Task: estimate the hybrid DFT (HSE06) result for Os_Hf in baddeleyite-type hafnium oxide (charge 0, spin 1, about C1 symmetry, nucleus: O with 1 Os at 2.01 Å and 2 Hf at 2.11 to 2.16 Å, 2.01 Å from the atom with the most spin).
Answer: Fermi contact hyperfine coupling a_iso of ¹⁷O -1.92 MHz, anisotropic ¹⁷O hyperfine coupling constant b (A∥ = a + 2b) -6.28 MHz, C_Q(¹⁷O) -4.66 MHz, nuclear quadrupole coupling asymmetry η 0.05, integrated spin magnetization in the atom's Voronoi volume 0.087 electrons and PAW-sphere s spin population of the atom 0.001 electrons

Q: What does hybrid DFT (HSE06) give for a Sc_Zr-Va_O pair in m-zirconia (charge 0, spin 1/2, on the O site with 3 Zr at a mean 2.09 Å, about C1 symmetry, nucleus: O with 4 Zr at 2.11 to 2.28 Å, 4.97 Å from the atom with the most spin)?
A: The Fermi contact hyperfine coupling a_iso of ¹⁷O is -6.30 MHz, the anisotropic ¹⁷O hyperfine coupling constant b (A∥ = a + 2b) is -1.20 MHz, the integrated spin magnetization in the atom's Voronoi volume is 0.009 electrons, the PAW-sphere s spin population of the atom is 0.001 electrons and the p-projected spin magnetization within the atom's PAW sphere is 0.004 electrons.

Task: estimate the r2SCAN on HSE06 geometries result for an Al_Ge-Va_O pair in argutite (germanium dioxide) (charge 0, spin 1/2, about C2v symmetry, nucleus: O with 3 Ge at 1.87 to 1.91 Å, 1.88 Å from the atom with the most spin, mean of 2 alike) (remark: this charge is never the stable one; in a test radical the isotropic part was over 25% off the all-electron value).
Answer: Fermi contact hyperfine coupling a_iso of ¹⁷O -25.6 MHz and anisotropic ¹⁷O hyperfine coupling constant b (A∥ = a + 2b) -4.20 MHz

Task: estimate the r2SCAN on HSE06 geometries result for a F_O-N_O pair in hafnium silicate (HfSiO₄) [I4₁/amd, #141] (charge -1, spin 1/2, about Cs symmetry, nucleus: O with 1 Si at 1.66 Å and 2 Hf at 2.14 Å, 2.7 Å from the atom with the most spin) (remark: this charge is never the stable one; in a test radical the isotropic part was over 25% off the all-electron value).
Answer: Fermi contact hyperfine coupling a_iso of ¹⁷O -85.3 MHz and anisotropic ¹⁷O hyperfine coupling constant b (A∥ = a + 2b) -11.1 MHz

Task: estimate the PBEsol on HSE06 geometries result for a Sn_Si-Cuᵢ pair in alpha-quartz silica (charge +2, spin 1/2, about C1 symmetry, nucleus: O with 2 Si at 1.65 to 1.67 Å and 1 Cu at 2.22 Å, 2.22 Å from the atom with the most spin).
Answer: Fermi contact hyperfine coupling a_iso of ¹⁷O -21.1 MHz, anisotropic ¹⁷O hyperfine coupling constant b (A∥ = a + 2b) -9.54 MHz and integrated spin magnetization in the atom's Voronoi volume 0.053 electrons

Q: What does PBEsol on HSE06 geometries give for F on O's site next to Ga on Hf's site in HfZrO4 [Pc] (polar orthorhombic phase, Hf and Zr in alternate (001) planes, charge +1, spin 1/2, on the O site with 2 Hf and 1 Zr at a mean 2.11 Å, about C1 symmetry, nucleus: O with 1 Hf at 2.05 Å and 2 Zr at 2.05 to 2.17 Å, 2.76 Å from the atom with the most spin) (remark: a lower, rearranged state exists)?
A: The Fermi contact hyperfine coupling a_iso of ¹⁷O is -4.19 MHz, the anisotropic ¹⁷O hyperfine coupling constant b (A∥ = a + 2b) is -7.63 MHz, the C_Q(¹⁷O) is -1.56 MHz and the integrated spin magnetization in the atom's Voronoi volume is 0.047 electrons.

Task: estimate the PBEsol on HSE06 geometries result for a Fe_Ga-Sn_Ga pair in β-gallium oxide [C2/m, #12] (charge +1, spin 5/2, on the Ga site with 6 O at a mean 2.00 Å and the Ga site with 6 O at a mean 2.00 Å, about C1 symmetry, nucleus: O with 3 Ga at 1.87 to 2.08 Å and 1 Fe at 2.12 Å, 2.12 Å from the atom with the most spin).
Answer: Fermi contact hyperfine coupling a_iso of ¹⁷O -9.82 MHz, anisotropic ¹⁷O hyperfine coupling constant b (A∥ = a + 2b) -2.70 MHz, C_Q(¹⁷O) -2.45 MHz and integrated spin magnetization in the atom's Voronoi volume 0.090 electrons

Task: estimate the hybrid DFT (HSE06) result for a N_C-O_C pair in diamond (carbon) (charge 0, spin 1/2, about Cs symmetry, nucleus: O with 2 C at 1.39 Å, part of the defect, 2.01 Å from the atom with the most spin).
Answer: Fermi contact hyperfine coupling a_iso of ¹⁷O -214 MHz, anisotropic ¹⁷O hyperfine coupling constant b (A∥ = a + 2b) -14.8 MHz, C_Q(¹⁷O) -12.9 MHz, nuclear quadrupole coupling asymmetry η 0.80, integrated spin magnetization in the atom's Voronoi volume 0.102 electrons and PAW-sphere s spin population of the atom 0.022 electrons

Task: estimate the DD-PBE0 on HSE06 geometries result for Mn_Sn in rutile tin dioxide (charge -1, spin 2, about C2h symmetry, nucleus: O with 2 Sn at 2.00 to 2.01 Å and 1 Mn at 2.12 Å, 2.12 Å from the atom with the most spin, mean of 2 alike).
Answer: Fermi contact hyperfine coupling a_iso of ¹⁷O -13.2 MHz, anisotropic ¹⁷O hyperfine coupling constant b (A∥ = a + 2b) -1.60 MHz, C_Q(¹⁷O) 5.78 MHz and integrated spin magnetization in the atom's Voronoi volume 0.056 electrons

Task: estimate the hybrid DFT (HSE06) result for Mo on In's site next to interstitial F in bixbyite In2O3 [Ia-3] (charge 0, spin 1, on the In site with 6 O at a mean 2.19 Å, about C1 symmetry, nucleus: O with 1 Mo at 1.96 Å and 2 In at 2.10 to 2.17 Å, 1.96 Å from the atom with the most spin).
Answer: Fermi contact hyperfine coupling a_iso of ¹⁷O -0.71 MHz, anisotropic ¹⁷O hyperfine coupling constant b (A∥ = a + 2b) -2.81 MHz, C_Q(¹⁷O) 3.91 MHz, nuclear quadrupole coupling asymmetry η 0.53, integrated spin magnetization in the atom's Voronoi volume 0.041 electrons and p-projected spin magnetization within the atom's PAW sphere 0.007 electrons

Task: estimate the DD-PBE0 on HSE06 geometries result for N on O's site next to a vacancy of O in ZrSiO4 [I41/amd] (charge +2, spin 1/2, about Cs symmetry, nucleus: O with 1 Si at 1.63 Å and 2 Zr at 2.15 to 2.21 Å, 2.97 Å from the atom with the most spin, mean of 2 alike).
Answer: Fermi contact hyperfine coupling a_iso of ¹⁷O -1.43 MHz, anisotropic ¹⁷O hyperfine coupling constant b (A∥ = a + 2b) -1.16 MHz and integrated spin magnetization in the atom's Voronoi volume 0.005 electrons

Task: estimate the hybrid DFT (HSE06) result for a B_Mg-Na_Mg pair in rock-salt magnesium oxide (charge +1, spin 1/2, about C1 symmetry, nucleus: O with 6 Mg at 2.10 to 2.17 Å, 2.68 Å from the atom with the most spin).
Answer: Fermi contact hyperfine coupling a_iso of ¹⁷O -18.1 MHz, anisotropic ¹⁷O hyperfine coupling constant b (A∥ = a + 2b) -22.3 MHz, C_Q(¹⁷O) -2.53 MHz, nuclear quadrupole coupling asymmetry η 0.22, integrated spin magnetization in the atom's Voronoi volume 0.133 electrons and PAW-sphere s spin population of the atom 0.003 electrons

Task: estimate the PBEsol on HSE06 geometries result for Na_Al in alpha-alumina [R3̄c, #167] (charge 0, spin 1, about C1 symmetry, nucleus: O with 4 Al at 1.87 to 2.04 Å, 2.17 Å from the atom with the most spin).
Answer: Fermi contact hyperfine coupling a_iso of ¹⁷O -17.6 MHz, anisotropic ¹⁷O hyperfine coupling constant b (A∥ = a + 2b) -21.8 MHz, C_Q(¹⁷O) -4.42 MHz and integrated spin magnetization in the atom's Voronoi volume 0.271 electrons

Q: What does hybrid DFT (HSE06) give for Os_Ga in IGZO (InGaZnO₄) [P2/m, #10] (Ga and Zn ordered in rows, charge 0, spin 3/2, about Cs symmetry, nucleus: O with 2 Ga at 1.87 to 2.14 Å and 2 Zn at 1.98 Å, 3.63 Å from the atom with the most spin)?
A: The Fermi contact hyperfine coupling a_iso of ¹⁷O is -6.60 MHz, the anisotropic ¹⁷O hyperfine coupling constant b (A∥ = a + 2b) is -0.82 MHz, the C_Q(¹⁷O) is -2.48 MHz, the nuclear quadrupole coupling asymmetry η is 0.85, the integrated spin magnetization in the atom's Voronoi volume is 0.017 electrons and the PAW-sphere s spin population of the atom is 0.002 electrons.

Task: estimate the PBEsol on HSE06 geometries result for Al on Y's site next to N on O's site in cubic Y2O3 [Ia-3] (charge 0, spin 1/2, on the Y site with 6 O at a mean 2.28 Å, about C1 symmetry, nucleus: O with 1 Al at 1.85 Å and 3 Y at 2.33 to 2.41 Å, 2.9 Å from the atom with the most spin).
Answer: Fermi contact hyperfine coupling a_iso of ¹⁷O -4.31 MHz, anisotropic ¹⁷O hyperfine coupling constant b (A∥ = a + 2b) -4.20 MHz, C_Q(¹⁷O) -1.45 MHz and integrated spin magnetization in the atom's Voronoi volume 0.025 electrons

Task: estimate the DD-PBE0 on HSE06 geometries result for Co on Ti's site in rutile TiO2 [P42/mnm] (charge +1, spin 1, about C1 symmetry, nucleus: O with 3 Ti at 1.87 to 2.01 Å, 2.79 Å from the atom with the most spin) (remark: this charge is never the stable one).
Answer: Fermi contact hyperfine coupling a_iso of ¹⁷O -1.56 MHz, anisotropic ¹⁷O hyperfine coupling constant b (A∥ = a + 2b) -1.68 MHz, C_Q(¹⁷O) -1.68 MHz and integrated spin magnetization in the atom's Voronoi volume 0.018 electrons